Calculated properties

formula; symmetry; method; result
Co2Pt3Cu; P4/mmm; HSE06; "N(E) within ~0.4 eV of E_F 0.325 states/eV per atom; spin polarization near E_F -22.89 %; largest local spin magnetic moment μ_spin 2.485 μ_B"
HfAgGa; P-6m2; SCAN+rVV10; N(E) within ~0.4 eV of E_F 0.487 states/eV per atom
CoIr2; P-3m1; HSE06; "N(E) within ~0.4 eV of E_F 0.587 states/eV per atom; spin polarization near E_F 6.69 %; largest local spin magnetic moment μ_spin 2.264 μ_B"
Ba2AuCuAs2; Amm2; r2SCAN; N(E) within ~0.4 eV of E_F 0.141 states/eV per atom